Computed values

Crystal & Symmetry & Case & Theory & Remark & me* [m0] \\
\hline
rhombohedral Fr4HgP2 & R-3m & - & DFT-PBEsol & - & 0.23 \\
hexagonal zinc cyanamide (ZnCN2) & P6_3/mmc & - & DFT-r2SCAN & doubtful & 0.49 \\
hexagonal In2SeS & P-6m2 & +2% (0001) biaxial strain, out-of-plane dimension fixed & r²SCAN+D3(BJ) & - & 0.14 \\
Sr2TeI2 & R-3m & - & PBEsol+D3(BJ) & - & 0.57 \\
monoclinic Se3Te2 & Cc & biaxial ε∥ = +2.4%, (001) plane & r²SCAN+D3(BJ) & - & 0.45 \\
cubic LiTiIrSn & F-43m & cell parameters taken from LiHfIrSn & BLYP & - & 0.95 \\
triclinic Fe2As2N3Br3 & P1 & cell parameters taken from Fe2P2N3Br3 & MS0 & - & 1.12 \\
SbB4N5 & I-4 & - & GFN1-xTB (tight binding) & - & 1.65 \\
triclinic C6H8N10O10 & P-1 & biaxial ε∥ = +0.5%, (001) plane & r²SCAN+D3(BJ) & doubtful: the cell may not be fully relaxed & 4.25 \\
monoclinic Pd2GeS6 & C2/m & - & DFT (LDA) & - & 0.68 \\
triclinic Li2BeSiTe4 & P1 & - & DFT-PBEsol & - & 0.49 \\
rhombohedral RbNa2Ag3P2 & R-3m & - & TASK & - & 0.25 \\
trigonal MgCd4Zn3S8 & P3m1 & - & GAM & - & 0.21 \\
tetragonal NaGaGeSe4 & I-4 & - & DFT-HSE06 & doubtful & 0.29 \\
triclinic In3Al3P2Sb3As & P1 & - & DFT-r2SCAN & - & 0.11 \\
rhombohedral lead zirconate (PbZrO3) & R-3c & shear strain of +1.5% between the [1-100] and [0001] directions & DFT-PBEsol & - & 0.37 \\